{"formula": "orthorhombic NiSi", "sg": "Pmmn, no. 59", "case": "under uniaxial strain of +1.2% in the [010] direction", "xc": "DFT-LDA", "lowest optical phonon at the zone centre (negative if imaginary) [cm⁻¹]": 185.2}
{"formula": "trigonal Hf2O6Sn", "sg": "P-3m1, no. 164", "case": "P = 5 GPa", "xc": "DFT (PBEsol)", "lowest optical phonon at the zone centre (negative if imaginary) [cm⁻¹]": 91.97}
{"formula": "tetragonal Ba2O6PbTi", "sg": "P4/mmm, no. 123", "xc": "MACE-MPA-0 (machine-learned potential)", "lowest optical phonon at the zone centre (negative if imaginary) [cm⁻¹]": -330.9}
{"formula": "tetragonal Ba2O6SnTi", "sg": "P4/mmm, no. 123", "case": "constrained to the Pb2TiSnO6 lattice", "xc": "DFT (PBEsol)", "lowest optical phonon at the zone centre (negative if imaginary) [cm⁻¹]": -164.3, "mean electronic relative permittivity": 5.456}
{"formula": "tetragonal Co7Ru", "sg": "P4/mmm, no. 123", "xc": "SevenNet-l3i5 (machine-learned potential)", "lowest optical phonon at the zone centre (negative if imaginary) [cm⁻¹]": 120.1}
{"formula": "2H-AgInO2", "sg": "P63/mmc, no. 194", "case": "-1% (0001) biaxial strain", "xc": "DFT (PBE)", "lowest optical phonon at the zone centre (negative if imaginary) [cm⁻¹]": 29.69}
{"formula": "tetragonal Ge2SiSn", "sg": "P-4m2, no. 115", "case": "uniaxial strain ∥ [001]: +3.6%, transverse dimensions constant", "xc": "DFT (PBEsol)", "lowest optical phonon at the zone centre (negative if imaginary) [cm⁻¹]": 45.75}
{"formula": "Fe2CoPd", "sg": "P2/m", "xc": "PET-OMat-S (machine-learned potential)", "lowest optical phonon at the zone centre (negative if imaginary) [cm⁻¹]": 88.32}
{"formula": "trigonal GeSi3", "sg": "P3m1, no. 156", "case": "under uniaxial strain of -0.8% in the [0001] direction", "xc": "DFT (PBE)", "lowest optical phonon at the zone centre (negative if imaginary) [cm⁻¹]": 83.84}
{"formula": "rhombohedral GaInP2", "sg": "R3m, no. 160", "case": "constrained to the InGaAs2 lattice", "xc": "DFT (PBEsol)", "lowest optical phonon at the zone centre (negative if imaginary) [cm⁻¹]": 68.60}
{"formula": "GaAlN2", "sg": "R3m", "case": "+2% biaxial strain in the (11-20) plane", "xc": "PET-MAD-S 1.6 (machine-learned potential)", "lowest optical phonon at the zone centre (negative if imaginary) [cm⁻¹]": 186.6}
{"formula": "InS", "case": "2D slab, constrained to the InSe lattice", "xc": "SevenNet-0 (machine-learned potential)", "lowest optical phonon at the zone centre (negative if imaginary) [cm⁻¹]": -37.24}
{"formula": "monoclinic GaIn4N6Sc", "sg": "C2/m, no. 12", "xc": "DFT (PBEsol)", "lowest optical phonon at the zone centre (negative if imaginary) [cm⁻¹]": 63.54}
{"formula": "orthorhombic CSnTeZn", "sg": "I212121, no. 24", "xc": "PET-OMat-S (machine-learned potential)", "lowest optical phonon at the zone centre (negative if imaginary) [cm⁻¹]": 73.99}
{"formula": "O6SW", "case": "2D slab", "xc": "DFT (PBEsol)", "lowest optical phonon at the zone centre (negative if imaginary) [cm⁻¹]": -548.1}
{"formula": "rhombohedral HfS8Sn3", "sg": "R-3m, no. 166", "xc": "PET-OMat-S (machine-learned potential)", "lowest optical phonon at the zone centre (negative if imaginary) [cm⁻¹]": 37.40}
{"formula": "rutile-type O2Zr", "sg": "P42/mnm, no. 136", "case": "+1.2% (001) biaxial strain", "xc": "rigid-ion Morse (force field)", "lowest optical phonon at the zone centre (negative if imaginary) [cm⁻¹]": 164.4}
{"formula": "L10 PtZn", "case": "P = 6 GPa", "xc": "DFT (PBE)", "lowest optical phonon at the zone centre (negative if imaginary) [cm⁻¹]": 161.2}
{"formula": "hexagonal Mg4SrTi", "sg": "P-6m2, no. 187", "xc": "SevenNet-l3i5 (machine-learned potential)", "lowest optical phonon at the zone centre (negative if imaginary) [cm⁻¹]": 53.66}
{"formula": "cubic GeRh3", "sg": "Pm-3m, no. 221", "xc": "PET-OMat-S (machine-learned potential)", "lowest optical phonon at the zone centre (negative if imaginary) [cm⁻¹]": 103.8}
{"formula": "orthorhombic Cl4CoLi2", "sg": "Cmmm, no. 65", "case": "uniaxial strain ∥ [100]: +1.6%, transverse dimensions constant", "xc": "PET-OMat-S (machine-learned potential)", "lowest optical phonon at the zone centre (negative if imaginary) [cm⁻¹]": 96.14}
{"formula": "Mo2SSe3", "case": "2D slab, both in-plane lattice constants changed by +0.75%", "xc": "Stillinger-Weber (force field)", "lowest optical phonon at the zone centre (negative if imaginary) [cm⁻¹]": 123.6}
{"formula": "rhombohedral Al4C2Si", "sg": "R3m, no. 160", "xc": "PET-OMat-S (machine-learned potential)", "lowest optical phonon at the zone centre (negative if imaginary) [cm⁻¹]": 90.21}
{"formula": "hcp Ag", "sg": "P63/mmc", "case": "-0.5% uniaxial strain along [0001]", "xc": "EAM (force field)", "lowest optical phonon at the zone centre (negative if imaginary) [cm⁻¹]": 65.79}
{"formula": "trigonal GeO8Si2Sn", "sg": "P3m1, no. 156", "xc": "rigid-ion Morse (force field)", "lowest optical phonon at the zone centre (negative if imaginary) [cm⁻¹]": -190.6}
{"formula": "monoclinic Ge4Ta2TiV", "sg": "P2/m, no. 10", "xc": "PET-OMat-S (machine-learned potential)", "lowest optical phonon at the zone centre (negative if imaginary) [cm⁻¹]": -36.22}
{"formula": "orthorhombic Ag2GeNiO4", "sg": "Pmm2, no. 25", "xc": "PET-OMat-S (machine-learned potential)", "remark": "doubtful: it relaxed to a cell whose proportions differ from the given one's by over 8%", "lowest optical phonon at the zone centre (negative if imaginary) [cm⁻¹]": 38.41}
{"formula": "HfSe2", "case": "2D slab, both in-plane lattice constants changed by -0.8%", "xc": "DFT (PBE)", "lowest optical phonon at the zone centre (negative if imaginary) [cm⁻¹]": 89.78}
{"formula": "spinel MgIn2O4", "sg": "Fd-3m", "xc": "MACE-MPA-0 (machine-learned potential)", "lowest optical phonon at the zone centre (negative if imaginary) [cm⁻¹]": 75.89}
{"formula": "trigonal Si5Sn", "sg": "P3m1, no. 156", "xc": "DFT-LDA", "lowest optical phonon at the zone centre (negative if imaginary) [cm⁻¹]": 69.62}
{"formula": "LaScAl2O6", "sg": "I-42m", "xc": "DFT (PBEsol)", "lowest optical phonon at the zone centre (negative if imaginary) [cm⁻¹]": -209.1}
{"formula": "hexagonal Ga2La", "sg": "P6/mmm, no. 191", "xc": "MACE-MPA-0 (machine-learned potential)", "lowest optical phonon at the zone centre (negative if imaginary) [cm⁻¹]": 40.80}